When a neutral vacancy on the molybdenum sublattice (VMo) (site 2 of 3) in ordered W0.25Mo0.75Te2 (Pmm2) (24-atom cell) is calculated with HSE06, the calculated energy gap between occupied and unoccupied states is 0.000 eV. We ran rev-vdW-DF2 on In3GaP2As2 (P-4m2) and found that its calculated energy gap between occupied and unoccupied states is 0.000 eV. When SnGe9Si6 (P3m1) is calculated with PBE, the calculated energy gap between occupied and unoccupied states is 0.000 eV. When Ge substituting for Ga (site 4 of 5) in Ga2PSb (P-4m2) (12.5% Ge) is calculated with rev-vdW-DF2, the calculated energy gap between occupied and unoccupied states is 0.000 eV. We ran LDA on Ge substituting for P (site 1 of 3) in In6P5As (C222) (10% Ge) and found that its calculated energy gap between occupied and unoccupied states is 0.000 eV. We ran PBEsol on a chlorine substitutional on selenium (ClSe) in cadmium selenochromite (CdCr2Se4) (I41/amd) (1 in 16) (remark: doubtful: the moment doesn't fit the electron count, so bands are partly filled on this k-mesh) and found that its calculated energy gap between occupied and unoccupied states is 0.000 eV. When an antimony substitutional on molybdenum (SbMo) (site 2 of 2) in WMoS2Se2 (Pm) (1 in 4) is calculated with HSE03 (remark: doubtful: the step to a band edge, which was taken from another method's bands, may not hold here), the calculated energy gap between occupied and unoccupied states is 0.000 eV. When In3GaPSb3 (Pmm2) is calculated with r2SCAN, the calculated energy gap between occupied and unoccupied states is 0.143 eV. We ran PBE on a neutral germanium antisite on the carbon site (GeC) (site 1 of 3) in Ge2Si7C3 (Cm) (36-atom cell) and found that its calculated energy gap between occupied and unoccupied states is 0.000 eV. We ran PBE0 on Si substituting for N in AlN (F-43m) (1 in 27) and found that its calculated energy gap between occupied and unoccupied states is 0.000 eV, its net magnetic moment of the simulation cell (spin only) is 1 Bohr magnetons and its maximum atom-resolved spin moment is 0.203 Bohr magnetons. We ran WC on Cl substituting for S in a sheet of MoS2 (12.5% Cl) and found that its calculated energy gap between occupied and unoccupied states is 0.000 eV. When a neutral vacancy on the chromium sublattice (VCr) in a sheet of GeCrTe3 (30-atom cell) is calculated with LDA (remark: doubtful: the moment doesn't fit the electron count, so bands are partly filled on this k-mesh), the calculated energy gap between occupied and unoccupied states is 0.000 eV.